Simulation summary

[PBEsol] Sn3GeO8 in I-42m: calculated band gap = 1.04 eV
[PBE] trigonal AlScInN3 in #156, neutral Al vacancy, periodic cell with 24 atoms (remark: doubtful: the moment doesn't fit the electron count, so bands are partly filled on this k-mesh): net spin moment of the cell = 1.538 μB, largest spin moment on one atom = 0.319 μB
[r2SCAN+rVV10] tetragonal scheelite BiVO4, Cl dopant on an O site, Cl doping level: 12.5%: net spin moment of the cell = 1 μB
[PBE] rhombohedral Sr2Hf7O16 in #148, Sc dopant on a Hf site (6-fold site), on 1 of 7 sublattice sites: lattice constant a = 6.409 Å, lattice constant c = 26.85 Å, mean distance from the doped site to its 6 nearest neighbours = 2.138 Å, change in volume per atom = 0.492 %